First-principles data

Calculations on C5H5NO3S (P21/c, #14) (pressure: 4 GPa) with vdW-DF-C09 yield an electron effective mass of 1.76 m_e. Calculations on intermetallic Ti2Cu3 (I4/mmm, #139) (ε_biax = +1% in the (001) plane) with DFT-PBEsol yield a net magnetic moment μ of 0.12 Bohr magnetons per atom. Calculations on ZrTa2Si2 (zirconium tantalum silicide) (P4/mbm, #127) with MACE-MPA-0 (machine-learned potential) yield a lowest Γ-point phonon frequency excluding acoustic modes (imaginary reported as negative) of 79.72 cm⁻¹. With WC, we obtain for Tl2ZnF4 (I4/mmm) (+1% biaxial strain in the (001) plane) a calculated band gap Eg of 3.56 eV. With DFT-PBEsol, we obtain for NaScW2O8 (sodium scandium tungsten oxide) (P-3m1, #164) a cell volume per atom of 15.7 A^3/atom. Calculations on Cd3SnSi2O8 (C2/m) (on the lattice of Mg3SnSi2O8) with DFT-PBEsol yield an absorption edge at α = 10 μm⁻¹ of 2.028 eV, a spectral reflectance at 589 nm of 26.00 %, an index of refraction n for 589 nm light of 2.858, an optical extinction coefficient at a wavelength of 589 nm of 0.750, an index of refraction n for 193 nm light of 2.183 and an optical extinction coefficient at a wavelength of 193 nm of 0.709. Experimentally, SnSe (orthorhombic, Pnma) has a hole mass of 0.15 m_e (density-of-states). Calculations on tin selenide (SnSe) (P21/m, #11) with rVV10 yield a reciprocal of the direction-averaged inverse hole effective mass of 0.175 m_e. Calculations on Hf4Mo (R-3m) with r²SCAN+SOC yield a calculated band gap Eg of 0.00 eV.